CrRh2Pt8 [C2/m] | r2SCAN | EFG asymmetry parameter η at the Rh site: 0.69
Mg2NiAu4 [I4/mmm] | r2SCAN | EFG asymmetry parameter η at the Au site: 0.93 | magnitude of CQ(Au): 312 MHz | highest ν_NQR(Au): 177 MHz
TaIr [P2_1/m] | r2SCAN | EFG asymmetry parameter η at the Ta site: 0.95 | zz component of the Ir electric-field-gradient tensor in its principal axis system: 5.64 ×10²¹ V/m² | EFG asymmetry parameter η at the Ir site: 0.14
Mg2Rh5AuB2 [P4/mbm] | r2SCAN | EFG asymmetry parameter η at the Mg site: 0.19 | zz component of the Au electric-field-gradient tensor in its principal axis system: -5.86 ×10²¹ V/m² | EFG asymmetry parameter η at the Au site: 0.00
Nb2FeCoIr2Zn2 [P-4m2] | r2SCAN | EFG asymmetry parameter η at the Fe site: 0.40
Ti4Fe3Pt [P4/mmm] | r2SCAN | EFG asymmetry parameter η at the Ti site: 0.35 | highest ν_NQR(Ti): 0.058 MHz | zz component of the Pt electric-field-gradient tensor in its principal axis system: 3.17 ×10²¹ V/m² | EFG asymmetry parameter η at the Pt site: 0.00
Fe2NiIr [Pmmm] | r2SCAN | EFG asymmetry parameter η at the Fe site: 0.08
Ni4IrPt4 [I4/mmm] | r2SCAN | EFG asymmetry parameter η at the Ni site: 0.39 | zz component of the Ir electric-field-gradient tensor in its principal axis system: 13.4 ×10²¹ V/m² | EFG asymmetry parameter η at the Ir site: 0.00